{"compound": "Zr2GeSiSbTe", "space_group": "No. 25", "method": "r²SCAN", "modulus of elasticity in shear [GPa]": 66, "Young's modulus of elasticity [GPa]": 163}
{"compound": "Er5Rh2B8", "space_group": "No. 164", "method": "r²SCAN", "modulus of elasticity in shear [GPa]": 97, "Young's modulus of elasticity [GPa]": 241}